First-principles data

interstitial In near the interface of amorphous HfO2 on amorphous In3GaZn2O8, 0.7 Å into the amorphous In3GaZn2O8 from interface 1, bonded to 5 O at charge +3, bonded to 1 Hf + 3 O + 1 Zn at charge +1; HSE (remark: one site in one model; shallow levels aren't counted); most stable charge state over the full E_F range of the a-In3GaZn2O8 bandgap 3 e
C on O's site near the interface of amorphous Al2O3 on amorphous In3GaZn2O8, 0.3 Å into the amorphous Al2O3 from interface 1; HISS (remark: one site in one model; shallow levels aren't counted; includes a wider rearrangement of the stack); most stable charge state over the full E_F range of the a-In3GaZn2O8 bandgap 6 e